crystal & symmetry & case & theory & remark & result \\
\hline
Lu4InGaN6 & P2/m & - & DFT-PBEsol & - & volume 12.4 Å³ per atom \\
GaZn5 & P-6m2 & - & BLYP & - & density of states within about 0.2 eV of the Fermi level 0.238 states/eV per atom \\
thallium(I) hexafluoroantimonate & R$\bar{3}$m & under +3% shear between [1$\bar{1}$00] and [11$\bar{2}$0] & DFT-HSE06 & - & calculated band gap 5.54 eV \\
Au$_{4}$Ag$_{2}$ZnCd & I4/mmm & - & DFT-PBEsol & - & lowest optical phonon at the zone centre (negative if imaginary) 56.54 cm⁻¹ \\
SrYAu$_{2}$Ga$_{2}$ & P$\bar{3}$m1 & - & MACE-MPA-0 (machine-learned potential) & - & shear modulus (Hill average) 29.61 GPa; Young's modulus (Hill average) 75.37 GPa; elastic constant C11 122.7 GPa; elastic constant C12 50.39 GPa; elastic constant C13 29.75 GPa; elastic constant C33 65.42 GPa \\
Mg$_{3}$CdS$_{4}$ & P$\bar{4}$3m & uniaxial strain ε = -2.25% along [001] & DFT-r2SCAN & - & density 2.811 g/cm³; mean distance to the nearest neighbour 2.458 Å; shortest distance from Mg to its first shell of neighbours 2.446 Å; longest distance from Mg to its first shell of neighbours 2.446 Å; mean transverse strain 0.946 % \\
YAu$_{3}$Ge & P4mm & - & DFT-PBEsol & - & lowest optical phonon at the zone centre (negative if imaginary) 58.11 cm⁻¹ \\
Cu$_{2}$GeSe$_{2}$Te & Imm2 & - & optB88-vdW & - & formation energy -0.20 eV per atom \\
CsRbNa$_{2}$S$_{2}$ & P4mm & - & WC & - & lowest optical phonon at the zone centre (negative if imaginary) 59.93 cm⁻¹ \\
NiAl$_{4}$ & R$\bar{3}$m & - & vdW-DF2 & doubtful: it relaxed to a cell whose proportions differ from the given one's by over 8% & volume 15.6 Å³ per atom \\
ScSbSe$_{3}$ & P2$_{1}$/m & uniaxial strain ε = -2% along [100] & DFT (LDA) & - & energy relative to the unstrained cell 2.532 meV/atom; uniaxial stress, positive in tension -1.620 GPa \\
TaReS$_{3}$Te & P3m1 & - & r2SCAN+D3(BJ) & - & lowest optical phonon at the zone centre (negative if imaginary) 27.23 cm⁻¹ \\
TeSe$_{2}$ & C2 & (010) plane strained biaxially by -2.25%, remaining dimensions unchanged & B3LYP & - & calculated band gap 1.55 eV \\
Ti$_{3}$Si & Pm$\bar{3}$m & - & DFT-PBEsol & doubtful & mean Fermi velocity 2.138 10⁵ m/s \\
silicon monoarsenide & R$\bar{3}$m & - & r2SCAN+D3(BJ) & - & volume 22.6 Å³ per atom \\
AgSnCl$_{3}$ & P1 & - & SevenNet-l3i5+D3(BJ) (machine-learned potential) & - & lowest optical phonon at the zone centre (negative if imaginary) 27.95 cm⁻¹ \\